Calculated properties

Sc3TiMnP5 (space group P63mc) by r2SCAN+rVV10 → theoretical band-gap energy 0.0 eV
Li2CaF4 (space group No. 97) by r2SCAN+rVV10 → modulus of elasticity in shear 32 GPa, elastic modulus (E) 85 GPa
Mn2Fe5GaN8(100) slab (space group No. 139) by r²SCAN → specific surface energy 1.6 J/m^2
Mn3Co(100) slab (space group No. 123) by r²SCAN → specific surface energy 2.0 J/m^2
Be3In2O4 (space group No. 35) by r²SCAN → calculated density 5.10 g/cm³, energy relative to competing phases 50 meV/atom, cohesive energy (E_coh) 5.34 eV/atom, total DOS at the Fermi energy 0.04 per eV per atom
ScAl3B4O12 (space group No. 5) by r²SCAN → electronic part of the relative permittivity at the r²SCAN level 3.33
Mg3MoN4 (space group No. 5) by r²SCAN → modulus of elasticity in shear 114 GPa, elastic modulus (E) 275 GPa
Ni3In2Bi5 (space group No. 12) by r²SCAN → magnetization M 0.0 μB/atom
Al2Hf3N5 (space group No. 156) by r²SCAN (remark: the magnetic order is undecided) → largest atom-resolved magnetic moment 0.06 Bohr magnetons, J_s 0.04 T, magnitude of the spin polarisation of the Fermi-level density of states 24 %
Cu5BO3Se (space group No. 1) by r2SCAN+rVV10 → E_form -0.9 eV/atom
TbFe4Ge2 (space group No. 136) by r²SCAN → calculated density 8.23 g/cm³, energy relative to competing phases 70 meV/atom, total DOS at the Fermi energy 0.50 per eV per atom
Nb4Mn6ZnGa (space group No. 164) by r²SCAN → atomic volume 15 Å^3/atom
VO(AsO4) (space group Pnma) by r²SCAN → calculated density 3.77 g/cm³, energy relative to competing phases -17 meV/atom, cohesive energy (E_coh) 4.97 eV/atom
ScAg3Sb2 (space group P4/nmm) by r2SCAN+rVV10 → calculated density 8.22 g/cm³, energy relative to competing phases 39 meV/atom, cohesive energy (E_coh) 3.56 eV/atom, total DOS at the Fermi energy 0.27 per eV per atom
Hf2MoO7 (space group No. 11) by r2SCAN+rVV10 → magnetization M 0.0 μB/atom
C13Sb2H2Br6 (space group P-1), (012) surface by r2SCAN+rVV10 → specific surface energy 0.1 J/m^2
NiScAlS4 (space group No. 9) by r2SCAN+rVV10 → magnetization M 0.0 μB/atom
Cs2Au2HgBi2 (space group No. 12) by HSEsol → theoretical band-gap energy 1.8 eV
Ti2Fe3Ga (space group No. 194), double counting: fixed, kelvin: 600 by PBEsol+DMFT at 600 K with a fixed double counting → magnetic-ion character at the poorer band edge in DMFT, set to 0 if gapless or if a wide band determines the gap 0.00 %
Li2AgSiO4 (space group No. 15) by HSE06 → largest atom-resolved magnetic moment 0.48 Bohr magnetons, J_s 0.00 T, FM stabilisation energy against the most favourable competing order -30 meV per magnetic atom
ZrNbSe (space group P4/nmm) by r²SCAN → atomic volume 21 Å^3/atom
AgGeSiTe4 (space group No. 13) by r2SCAN+rVV10 → theoretical band-gap energy 0.4 eV
Sn(OH)Br (space group No. 12) by r2SCAN+rVV10 → E_form -1.1 eV/atom
CoPd2Se2 (space group Ibam) by PBEsol → E_form -0.3 eV/atom